compound  symmetry  theory  remark  enthalpy of formation [eV/atom]
tetragonal CeTiGe  I4/mmm, #139  DFT-HSE06  doubtful: it includes the strain energy of another functional's geometry  -0.9
SbPS4  C2221  DFT-PBEsol  -  -0.2
tetragonal TaAg4  I4/m, #87  SevenNet-0 (machine-learned potential)  -  0.3
monoclinic Sr3GaSb3  P2_1/c, #14  DFT-PBEsol  -  -0.9
hexagonal HfPdIn  P-62m, #189  DFT-HSE06  doubtful: it includes the strain energy of another functional's geometry  -0.7
monoclinic RhPt2Cu8  C2/m, #12  MACE-MPA-0 (machine-learned potential)  -  -0.1
monoclinic Y4N2STe2  C2/m, #12  DFT-r2SCAN  -  -2.0
Ba2MgB2S6  C2/m  PET-MAD-S 1.6 (machine-learned potential)  -  -1.5
monoclinic Co4CuAgSn8  C2/m, #12  DFT-PBEsol  -  -0.1
monoclinic lanthanum orthoantimonate (LaSbO4)  C2/c, #15  DFT-r2SCAN  -  -2.6
HfPd4Al3  R-3m  DFT-PBEsol  -  -0.8
Sc2Hf3Zr3N8  Fmmm  rev-vdW-DF2  doubtful: it includes the strain energy of another functional's geometry  -2.0